EuLaLiS3 (C2/m, #12); r²SCAN; states at the Fermi level per eV per atom of its element (La 5d): 0.017; states at the Fermi level per eV per atom of its element (La 4f): 0.003; states at the Fermi level per eV per atom of its element (Eu 5d): 0.013; states at the Fermi level per eV per atom of its element (Eu 4f): 1.56; states at the Fermi level per eV per atom of its element (S 3p): 0.006